DFT results

Crystal; Space group; System; Functional; Remark; Result
rubidium niobium chromium oxide (Rb2Nb4Cr2O13); C2/m; -; PBE+U; -; formation enthalpy -2.74 eV atom⁻¹
Cl4 I1 K5; R-3m; -; DFT (PBEsol); -; θ_D^el 204.1 K
Au3Pd; Pm-3m; on the lattice of Au3Cu; DFT (PBEsol); -; "longitudinal wave velocity of the polycrystalline aggregate 3.914 km s⁻¹; transverse wave speed c_T in a polycrystalline solid 1.504 km s⁻¹; θ_D^el 201.7 K"
Al3 B2 In1 N6; P3m1; -; HSE06@PBE; -; calculated band gap 2.07 eV
TiLi2Al; Fm-3m; -; DFT (PBE); -; "density of states within about 0.2 eV of the Fermi energy 0.585 states/eV per atom; mean magnitude of the group velocity on the Fermi surface 3.364 10⁵ m/s"
TaSiCSn; Pmm2; at 10 GPa; DFT (PBEsol); -; "density of states within about 0.2 eV of the Fermi energy 0.488 states/eV per atom; mean magnitude of the group velocity on the Fermi surface 4.202 10⁵ m/s"
intermetallic MnFe2Co; Pmmm; [100] axis strained uniaxially by -1.5%; WC; -; "density of states within about 0.2 eV of the Fermi energy 0.936 states/eV per atom; mean magnitude of the group velocity on the Fermi surface 2.619 10⁵ m/s; spin polarisation of the electronic states near the Fermi level 55.67 %; largest local spin magnetic moment μ_spin 2.513 μB"
intermetallic Ti3Cu2Al2; I4mm; under biaxial strain of -1.5% in the (001) plane; DFT (r2SCAN); -; "lattice constant a 2.822 Å; c 25.65 Å; density 5.277 g/cm3; average distance from each atom to its closest neighbor 2.622 Å; minimum distance from Ti to its nearest neighbors 2.699 Å; longest center-to-vertex distance in the Ti coordination polyhedron 2.866 Å"
manganese niobium carbide (MnNbC2); Amm2; -; PET-OMat-S (machine-learned potential); without LO-TO splitting; top zone-centre optical mode 791 cm^-1
intermetallic W2Al; P42/mnm; -; MACE-MPA-0 (machine-learned potential); without LO-TO splitting; top zone-centre optical mode 338 cm^-1
Ba4SrO5; I4/mmm; -; SevenNet-0 (machine-learned potential); -; "Hill shear modulus 32.07 GPa; Hill Young's modulus E_H 82.84 GPa; elastic stiffness c11 110.5 GPa; elastic stiffness c12 46.17 GPa; elastic stiffness c13 44.57 GPa; elastic stiffness c33 104.7 GPa"
HgGaSeTe; P4/mmm; -; PET-OMAD-S (machine-learned potential); -; "elastic stiffness c44 19.28 GPa; Hill-averaged Poisson ratio 0.341; longitudinal wave velocity of the polycrystalline aggregate 3.425 km s⁻¹; transverse wave speed c_T in a polycrystalline solid 1.683 km s⁻¹; θ_D^el 195.3 K"
CdSnS2; R3m; -; PBE+D3(BJ); -; "elastic stiffness c13 16.15 GPa; elastic stiffness c33 30.60 GPa; elastic stiffness c44 8.14 GPa; Hill-averaged Poisson ratio 0.332"
gallium aluminum antimonide (Ga2AlSb3); I-4m2; -; DFT (PBEsol); -; "elastic stiffness c13 38.18 GPa; elastic stiffness c33 81.09 GPa; elastic stiffness c44 38.52 GPa; Hill-averaged Poisson ratio 0.256; empirically predicted hardness H_V 4.617 GPa; longitudinal wave velocity of the polycrystalline aggregate 4.268 km s⁻¹"
In3BN4; Pm; -; hybrid DFT (HSE06); -; calculated band gap 1.16 eV
strontium hafnium titanium oxide (Sr3HfTi2O9); P-3m1; -; MACE-MPA-0 (machine-learned potential); -; "elastic stiffness c44 105.4 GPa; Hill-averaged Poisson ratio 0.249; longitudinal wave velocity of the polycrystalline aggregate 7.178 km s⁻¹; transverse wave speed c_T in a polycrystalline solid 4.149 km s⁻¹; θ_D^el 584.8 K"